| Formula | Space group | Case | Theory | Calculated energy band gap [eV] |
|---|---|---|---|---|
| orthorhombic Na2Fr2TeSe | #74 | - | CAM-B3LYP | 4.92 |
| trigonal EuMg2As2 | #164 | - | PBEsol+SOC | 0.00 |
| chalcopyrite ZnSiN2 | - | P = 10 GPa | LDA (VWN) | 3.27 |
| triclinic Sn3Mg4GeN8 | #1 | - | DD-r2SCANH | 3.18 |